Within r2SCAN, KNiTc₂O₈ (space group C2/m, No. 12) is found to have a Curie temperature T_C of 134 K, a magnetic transition temperature from mean-field theory (MFT) of 255 K, a θ_CW of 255 K and a spin-wave bandwidth of 228 meV. Within r2SCAN+U, FePdO₄ (space group I4₁md, No. 109) is found to have an average QTAIM atomic volume of Fe of 6.9 Å3, an average QTAIM atomic volume of Pd of 10.8 Å3 and an average QTAIM atomic volume of O of 11.0 Å3. Within r2SCAN, MoNi₉Si₂ (space group P4/mmm, No. 123) is found to have a ρ × λ (worst axis) of 39.7 ×10⁻¹⁶ Ω m². Within r2SCAN, Mn₂ZnGe (space group P4/mmm, No. 123) is found to have a reflectance dip wavelength of 440 nm and a reflectance at the dip of 46 %. Within r2SCAN, Sc2CrGaC (space group P4/mmm) is found to have a magnitude of the Cr quadrupole coupling constant of 52.6 MHz, a position of the highest-frequency peak in the chromium NQR spectrum of 26.3 MHz, a V_zz at the Ga nucleus of -2.79 ×10²¹ V/m², an electric field gradient asymmetry η at the gallium nucleus of 0.00, a magnitude of the Ga quadrupole coupling constant of 11.6 MHz and a position of the highest-frequency peak in the gallium NQR spectrum of 5.78 MHz. Within r2SCAN+U, iron(II) fluoride (space group C2/m, No. 12) is found to have a shear modulus G of 18.5 GPa, a Young modulus of 49.7 GPa, a Poisson's ratio (μ) of 0.34, a crystallographic density D_x of 4.08 g/cm³, a bulk modulus B of 33.6 GPa and an A^U of 4.7. In experiments on FeF2 (rutile, P42/mnm), the density is 4.28 g/cm³ and the bulk modulus is 99.6 GPa (isothermal, converted from adiabatic, ultrasonic). Within r2SCAN with spin–orbit coupling, GaSb₃(PO₄)₆ (space group R3, No. 146) is found to have a spin splitting of the valence band of 6 meV and an energy separation of the spin-split conduction bands of 0.00 meV. Within r2SCAN, Ti₂Fe₃Zn (space group P6₃/mmc, No. 194) is found to have a number of electrons in occupied 3d states per Ti atom of 2.9, a band center ε_3d − E_F of occupied Ti states of -1.72 eV, a number of electrons in occupied 3d states per Fe atom of 6.9, a band center ε_3d − E_F of occupied Fe states of -2.31 eV, a number of electrons in occupied 3d states per Zn atom of 9.9 and a band center ε_3d − E_F of occupied Zn states of -7.38 eV. Ca₂Cu₄GeAs₃ (space group P4̄m2, No. 115) was studied in r2SCAN, where its calculated E_gap equals 0.00 eV. BaZnBe2(BO3)2F2 (space group P-3) was studied in r2SCAN, where its stiffness coefficient c15 equals -12.7 GPa. Cs₃Li₂PuBr₉ (space group P3̄m1, No. 164) was studied in r2SCAN+rVV10 shifted to the HSE06 gap, where its ordinary refractive index at 589 nm equals 1.91 and its RI at 589 nm (along c) equals 2.09. Eu2PdH4 (space group Pnma) was studied in r2SCAN, where its shear modulus G equals 28.9 GPa, its Young modulus equals 73.8 GPa, its Poisson's ratio (μ) equals 0.28, its crystallographic density D_x equals 7.24 g/cm³, its bulk modulus B equals 54.8 GPa and its A^U equals 0.15.